Calculations on tetragonal CdRb2F2Cl2 (I4/mmm, no. 139) (pressurized to 6 GPa) with AM05 (remark: without LO-TO splitting) yield a top optical phonon of 408 cm⁻¹.

With DFT-PBEsol, we obtain for orthorhombic Be2Na2AsP (Imma, no. 74) a mean electron mass of 0.50 electron masses.

With DFT-PBEsol, we obtain for Na3H3I2ClBr3 (Cm) a highest zone-centre vibration of the computed cell of 2109 cm⁻¹.

With WC, we obtain for cubic In2AgLi (Fm-3m, no. 225) a density of states within about 0.2 eV of the Fermi level of 0.297 states/eV per atom and a mean Fermi velocity of 12.47 10⁵ m/s.

With DFT-r2SCAN, we obtain for trigonal MgCd5S4Se2 (P-3m1, no. 164) a density of 5.820 g/cm³, a mean distance to the nearest neighbour of 2.735 Å, a lattice constant a of 3.883 Å, a lattice constant c of 19.07 Å and a mean distance from the Mg site to its 6 nearest neighbours of 2.665 Å.

Calculations on tetragonal GaAcCaO4 (I4mm, no. 107) (same cell size and shape as SrAcGaO4) with DFT-HSE06 yield a computed band gap of 4.83 eV.

Calculations on 2Ha-tantalum diselenide (uniaxial strain ∥ [1-100]: +1.6%, transverse dimensions constant) with r2SCAN+D3(BJ) yield a density of states within about 0.2 eV of the Fermi level of 0.791 states/eV per atom, an energy relative to the unstrained cell of 2.901 meV/atom and a uniaxial stress, positive in tension of 2.596 GPa.

With DFT-r2SCAN, we obtain for tetragonal GaIr2Hf (I4/mmm, no. 139) (remark: without LO-TO splitting) a top optical phonon of 197 cm⁻¹.

With DFT-PBEsol, we obtain for cubic NbAlPb2O6 (Fm-3m, no. 225) (same cell size and shape as Ba2AlNbO6) a computed band gap of 2.57 eV.

Calculations on tetragonal YBaF5 (P4/mmm, no. 123) (under biaxial strain of -0.75% in the (001) plane) with r2SCAN+D3(BJ) yield a volume of 13.9 Å³ per atom.

With DFT-HSE06, we obtain for tetragonal La2O2ClBr (P4mm, no. 99) a computed smallest direct gap of 5.586 eV.

Calculations on SrMgAl3 (I-4m2) with revTPSS yield a density of states within about 0.2 eV of the Fermi level of 0.266 states/eV per atom.

Calculations on trigonal Sc2N (P-3m1, no. 164) (same cell size and shape as Sc2O) with AM05 yield a density of states within about 0.2 eV of the Fermi level of 0.929 states/eV per atom and a mean Fermi velocity of 2.468 10⁵ m/s.

Calculations on hexagonal Al2PtRhTi2 (P-6m2, no. 187) with DFT-r2SCAN yield a volume of 14.9 Å³ per atom.

Calculations on Cs2PbCl5Br (I4mm) with SCAN yield a volume of 33.0 Å³ per atom.

With DFT-PBEsol, we obtain for tetragonal CdBeGe2Sb4 (I-4, no. 82) (remark: without LO-TO splitting) a top optical phonon of 450 cm⁻¹.